Formula; Symmetry; System; Functional; Remark; Result
SiH4 adsorbed on fluorinated anatase TiO2(001), with 4.7 terminal F per nm²; -; coverage 0.78 per nm², intact; ωB97M-V//r2SCAN+rVV10; "not checked against measurements; the real surface's reconstruction is left out"; E_slab+ads − E_slab − E_ads,free -0.27 eV
aqueous cleavage of the Si-Si bond of SiH3-SiH3 (a cluster model of silicon) by water (helped by F⁻); -; 3 further explicit waters, etchant at 1 mol/L, direct path with no adduct; ωB97M-V/SMD//B3LYP-D4; "this method missed its lab check; no saddle was found, so a constrained structure stands in for it"; electronic energy of the first transition state relative to the separated reactants (Si-O forms, Si-Si breaks and H transfer) 68.3 kJ/mol
monoclinic HfO₂; P2₁/c; molybdenum atom occupying a hafnium lattice site (Mo_Hf), net spin 2 μB at charge 0 and 3 μB at charge -1; HISS; "the host also self-traps holes; such values missed their lab check"; emission linewidth at 0 K for hole capture by the -1 charge state 0.53 eV
gaseous Ni(C2H4); -; name: (ethylene)nickel; ωB97M-V without VV10//ωB97X-D3(BJ); -; electric dipole moment 1.72 D
amorphous InGaZnO_x (In/Ga/Zn molar ratio 4/1/1); -; metal with a share of the trapped electrons at an O vacancy (charge 0); r2SCAN ΔSCF; "not checked against measurements; a learned potential made the glass; some sites may ionize in a larger cell; some sites aren't minima in HSE06; some sites include a lasting rearrangement of the glass"; "In 3d core-level shift (CLS) averaged over 16 In sites and referenced to the mean In binding energy in the defect-free film -0.31 eV; minimum In 3d core-level shift (CLS) across 16 In sites, referenced to the mean In binding energy in the defect-free film -0.59 eV; highest In 3d core-level shift among 16 In sites, relative to the mean In 3d binding energy of the defect-free film 0.03 eV; intersite spread in the chemical shift of the In 3d photoelectron binding energy (1σ, restricted to the 16 sites where that atom is In) 0.20 eV; In 3d core-level shift (CLS) averaged over the 11 sites with 4 O as bonded neighbours and referenced to the mean In binding energy in the defect-free film -0.36 eV; In 3d core-level shift (CLS) averaged over the 3 sites with 5 O as bonded neighbours and referenced to the mean In binding energy in the defect-free film -0.16 eV"
a-InGaZnO₄ (cooling rate 3 K/ps); -; "Ga atom (neighbours O at 1.83, 1.86 and 1.86 Å; nearest metal Zn at 2.88 Å; 1.87 Å from the defect) with the most spin in its sphere at an O vacancy (charge +1; the missing O was bonded to 1 In, 1 Ga and 2 Zn; nearest metals Ga at 1.9 Å, Zn at 2.0 Å, Zn at 2.3 Å, In at 2.5 Å and Zn at 3.0 Å)"; DFT (r2SCAN); "not checked against measurements; a learned potential made the glass; this method's Ga and In couplings were 30 to 70% too small in two measured radicals; the isotropic part lacks core polarization; this form is never the stable one in HSE06"; "⁶⁹Ga isotropic hyperfine coupling constant 1343 MHz; gallium-69 principal hyperfine value of least magnitude 1286 MHz; ⁶⁹Ga hyperfine coupling Ayy (intermediate-magnitude principal value) 1292 MHz; ⁶⁹Ga hyperfine principal value (largest in magnitude) 1451 MHz"
loss of one H atom from adsorbed CHNH₂ to the Ir(111) surface, leaving CNH₂* and H*; -; -; RPBE//rev-vdW-DF2; -; activation energy (Ea) relative to the adsorbed reactant state 0.74 eV
gas-phase reaction e + GeCl₄ → GeCl₃ + Cl⁺ + 2e; -; -; B2GP-PLYP-D3(BJ)//ωB97X-D3(BJ); not checked against measurements; 0 K thermochemical threshold energy 16.65 eV
elementary step SiCl₃* + * → SiCl₂* + Cl* on CoSi₂(111) with Si termination; -; -; rev-vdW-DF2; -; "Cl-Si bond length in the transition state (breaking bond) 2.86 angstrom; absolute value of the transition-state imaginary frequency, frozen slab 78 cm-1; q_ads(TS), net Bader charge -0.51 e; E_ZPE(TS) − E_ZPE(IS) -0.02 eV"
a free-standing (111) film of 4 cation layers cut from polar orthorhombic (Pca21) Hf0.5Zr0.5O2; -; polar axis c, Hf and Zr in alternate planes, with 1 × (F⁻ added on the positive face and O replaced by F on the negative face) per 45 Å² cell; r2SCAN+rVV10; not checked against measurements; "average bond length d_avg of O coordinated to 4 metal atoms at the surface with negative polarization charge 2.18 angstrom; ⟨q_Bader⟩ of O bound to 4 cations at the P− face -1.33 e"
wurtzite ZnO with aluminum substituted on 8.33% of cation sites and a compensating cation-vacancy concentration of 4.17% of cation sites; -; stress-free, one quasi-random Zn42Al4O48 cell, single domain; DFT (r2SCAN); the same calculation in r2SCAN+rVV10 missed its lab check; "d33 12.1 pm/V; d31 -5.8 pm/V; d15 -12.3 pm/V; piezoelectric strain coefficient d33,f of a laterally clamped film, along c 6.32 pm/V"
gas-phase ion-pair formation e⁻ + nOctSH → CH3CH2CH2CH2CH2CH2CH2CH2⁺ (rearranged) + SH⁻ + e⁻; -; parent molecule: 1-octanethiol; ωB97M-V//ωB97X-D3(BJ); not checked against measurements; 0 K thermochemical threshold energy 7.62 eV
the reaction Ti(NH2)Br4* → Ti(NH)Br4* + H* on N/Ti-terminated TiN(100); -; -; harmonic transition-state theory on RPBE//rev-vdW-DF2; -; "log10(kf/s⁻¹) at 200 °C -0.1; log10(kf/s⁻¹) at 300 °C 2.2; log10(kf/s⁻¹) at 400 °C 3.8; log10 of the reverse rate constant in s⁻¹ at 300 °C, per site at unit coverages 7.0"
gas-phase reaction GaEt3(NHMe2) → GaEt3 + HNMe2; -; -; CCSD(T)//PBE0-D3(BJ); -; bond dissociation enthalpy (BDE) at 298 K 91.4 kJ mol⁻¹
amorphous Al2O3 with 7.2 OH per nm²; -; "C atom (bonded to 3 H and N; one of 6 alike) of intact adsorbed SiH(NMe2)3, coverage 0.90 per nm²"; r2SCAN on r2SCAN+rVV10 geometries; "one small patch, and a learned potential made the glass; the surface is metastable, as it has a lower form"; "Bader charge on C in the ground state 0.33 e; Q_Bader of C (final state, incl. core-hole charge) -0.79 e; increase in the adsorbate's Bader electron population with the core hole (an overestimate of the charge transfer) 0.07; full span of initial-state C 1s XPS shifts within the set of like atoms (highest − lowest) 0.35 eV"
amorphous Ta₂O₅ with 4.7 OH per 100 Å² of surface; -; reaction pyridine → C5H5N(H)* (in which the surface's O-H bond parts, with what it took from the surface in brackets), 1.27 nm² cell, gas at 10 Pa; transition-state theory on HSE06-D3(BJ)//r2SCAN+rVV10; "r2SCAN+rVV10 missed its lab check on sticking probabilities; from a constrained structure, not a true saddle; one patch of a glass that a learned potential made; the product isn't quite the equation's; the slab has a lower form; with estimated vibrations"; log10(k_rev/s⁻¹) at 250 °C 12.5
Si(100)-(2×1) slab fully Cl-capped at the dimers, one Cl per dimer atom; -; "etch step (*Si)GeCl3 + Cl(g) → *Si• + GeCl4(g) (Cl• breaking the last Ge-Si back bond, from the Ge side; once the site has reacted with 2 Cl2; Ge in place of the reacting Si atom), 1.18 nm² cell"; transition-state theory on r2SCAN+rVV10; "this method missed its lab check on barriers; a lower path may exist; includes the strain of a crowded layer; semilocal DFT tends to lower or remove radicals' barriers; without the halogen atom's spin-orbit coupling"; "log10 of the reaction rate per free site (s⁻¹) from the gas at 1 Torr and 25 °C 3.1; log10 of the reaction rate per free site (s⁻¹) from the gas at 1 Torr and 250 °C 3.6; log10 of the reaction rate per free site (s⁻¹) from the gas at 1 Torr and 600 °C 3.9"
methylated amorphous SiO2 (a model of SiOCH), with 2.8 Si-CH3 and 1.4 OH per nm²; -; "(1,3-cyclohexadiene)(p-cymene)ruthenium adsorbed on a full inhibitor layer of bis(dimethylamino)dimethylsilane (bound by SiMe2(NMe2)2 + H* → SiC4H12N* + C2H7N; 0.7 per nm²), 1.45 nm² cell"; rev-vdW-DF2//r2SCAN+rVV10; "not checked against measurements; one patch of a glass that a learned potential made; the slab may have a lower form"; adsorption energy of the intact molecule, negative when bound -0.77 eV
TiSi2; Fddd; Ti vacancy, with a the shortest axis and c the longest; RPBE + transition-state theory with r2SCAN vibrations; the same calculation in r2SCAN missed its lab check on diffusion in compounds; log10 Dd ∥ b (defect diffusivity in cm²/s, T = 300 °C) -31.6
Mo(110) with half a monolayer of O adsorbed at three-fold hollows in a (2×1) pattern; -; "Hf atom (in C6H18HfN3; bonded to 3 N, and to 2 O of the surface) of reacted Hf(NMe2)4 (split into C6H18HfN3 (on Mo and O) and C2H6N (on Mo)), coverage 0.89 per nm²"; r2SCAN+rVV10; other products may be lower; "minimum bond distance r_min(Hf–N) 2.04 angstrom; Hf-N bond length (max) 2.17 angstrom; length of the shortest bond from hafnium to surface oxygen 2.06 angstrom; longest adsorbate–surface Hf–O bond 2.19 angstrom; height above the topmost non-hydrogen atom of the adsorbate-free surface 1.8 angstrom"
clean Al(111) surface after uptake of 10.9 I atoms/nm²; -; reaction 1/2 I2(g) → I(surface), 0.83 nm² cell; rev-vdW-DF2//r2SCAN+rVV10; "r2SCAN+rVV10 missed its lab check; a rebuilt layer, which a real surface needn't reach"; "ΔEr averaged over coverage from 0 to this value -1.18 eV; mean energy change of the reaction on going from 7.3 nm⁻² to this coverage -0.91 eV"
gaseous GaBr2I⁺; -; doublet, cation of: dibromoiodogallium; ωB97X-D3(BJ); -; "shortest Ga–Br bond length (central atom to ligand) 2.186 angstrom; maximum Ga–Br distance (central atom to ligand) 2.267 angstrom; distance between Ga and I 2.516 angstrom; Br–Ga–Br valence angle 142 degrees; Br-Ga-I bond angle (min.) 83 degrees; largest Br–Ga–I bond angle 135 degrees"
single-layer SnS sheet with the SnS-type lattice; -; at -2% strain along the zigzag axis with the other axis held, relaxed from a polar start; r2SCAN+rVV10; not checked against measurements; "shortest Sn–S bond length for 5-coordinate Sn 2.58 angstrom; max d(Sn-S) for CN(Sn) = 5 3.27 angstrom"
gaseous Ti(OEt)⁻; -; triplet, anion of: ethoxotitanium; ωB97X-D3(BJ); -; distance between Ti and O 1.906 angstrom